Simulation summary

At the r2SCAN level, Co3GaNb2 (P63/mmc, #194) shows an interband ε2 (3 eV) of 17 and an interband ε2 (5 eV) of 8.6.

At the r2SCAN+rVV10 level, Cl6Hg3Se2Zr (P21/c, #14) shows a mean Bader basin volume (Hg) of 24.4 Å³, a mean Bader basin volume (Zr) of 11.7 Å³, a mean Bader basin volume (Se) of 27.8 Å³ and a mean Bader basin volume (Cl) of 29.9 Å³.